Simulation summary

When a surface Hf atom (bonded to 4 O and 2 F, and to Cl of the adsorbate; 1.1 Å below the adsorbate-free surface's top heavy atom) beside intact adsorbed Cl2 on fluorinated (001) surface of monoclinic HfO<sub>2</sub> with a bridging F coverage of 7.6 nm⁻² (coverage 0.95 per nm²) is calculated with PBEsol ΔSCF on r²SCAN+rVV10 geometries (remark: its lab check passed, but had no case like this; one of several forms of this termination; the surface is metastable, as it has a lower form; its calibration, in a metal, may not carry over; less sure for a transition metal in a compound), the E<sub>B</sub>(Hf 4f7/2) (adsorbate-free surface E<sub>vac</sub> = 0, calibrated to one experimental line) is 22.28 eV.